Ba2PdO4 [I4/mmm] by r²SCAN => daylight transmission at 10 nm thickness 77 %, bandwidth of hyperbolic dispersion 0.84 eV, average interband contribution to Im(ε) in the 800–2500 nm range 3.6
ZnGeAs2 [R3m] by r²SCAN => average volume of zinc atoms by Bader partitioning 15.6 Å3, average volume of germanium atoms by Bader partitioning 20.3 Å3, average volume of arsenic atoms by Bader partitioning 27.6 Å3
Th5PSe4 [I4/mmm] by r2SCAN+rVV10 => enthalpy of formation -1.75 eV atom⁻¹
KInZrCl6 [P-31c] by r2SCAN+rVV10 => d$_{NN}$(Zr–Cl) 2.48 Å, d$_{NN}$(K–Cl) 3.10 Å, d$_{NN}$(In–Cl) 3.13 Å